Simulation summary

rhombohedral Ga4Al3As3Sb4 [R3m] was studied in r2SCAN+D3(BJ), where its ΔHf equals -0.30 eV per atom.
KGdTe2 [R-3m] (+1.6% uniaxial strain along [0001], other dimensions held) was studied in TASK, where its magnetization M equals 1.75 Bohr magnetons per atom.
Within PBEsol, trigonal TaV3Si2C2 [P3m1] (in the unit cell of TaV3Ga2C2) is found to have a D(E) averaged from about 0.2 eV below to about 0.2 eV above EF of 0.708 states/eV per atom.
Within PBEsol, rhombohedral indium aluminum nitride (InAlN2) [R-3m] (under 5 GPa) is found to have a V/N of 10.2 A^3/atom.
cubic CdO2 (-3.6% (110) biaxial strain) was studied in PBEsol, where its lowest Γ-point phonon frequency excluding acoustic modes (imaginary reported as negative) equals 68.68 cm^-1, its orientationally averaged electronic relative permittivity εr,∞ equals 4.563 and its polarization-averaged long-wavelength refractive index equals 2.136.
cubic Sc6TaSbO2 [Fm-3m] was studied in HSE06 (remark: without LO-TO splitting), where its highest Γ-point phonon frequency equals 414 cm^-1.
rhombohedral Al4P3Sb [R3m] (-1.2% uniaxial deformation along [0001]) was studied in HSE06, where its theoretical band gap Eg equals 0.70 eV.
monoclinic ZrS2Br2 [C2/m] (+1% (001) biaxial strain) was studied in rVV10, where its lowest Γ-point phonon frequency excluding acoustic modes (imaginary reported as negative) equals 58.52 cm^-1.
tetragonal cadmium beryllium zinc oxide (CdBeZn2O4) [I-42m] was studied in MS0, where its average electron effective mass equals 0.24 mₑ.
hexagonal niobium ruthenium silicide (NbRuSi) [P-6m2] was studied in r2SCAN, where its lowest Γ-point phonon frequency excluding acoustic modes (imaginary reported as negative) equals 129.0 cm^-1.
monoclinic PbCd3TeSSe2 [Cm] was studied in PBEsol+D3(BJ), where its ΔHf equals -0.40 eV per atom.
Within HSE06, Ti2TaNbGe2 [P-4m2] is found to have a V/N of 16.9 A^3/atom.